DFT results

Q: What does r2SCAN meta-GGA give for RbMg4PAs2 (P4/mmm)?
A: The hole mass (harmonic mean over directions) is 0.744 m_e, the shear modulus (Hill average) is 18.03 GPa, the Young's modulus (Hill average) is 45.22 GPa, the elastic constant C11 is 91.34 GPa and the elastic constant C12 is 14.06 GPa.

Q: What does r2SCAN meta-GGA give for Ba2SeH2 (I4/mmm) (remark: doubtful)?
A: The hole mass (harmonic mean over directions) is 2.374 m_e.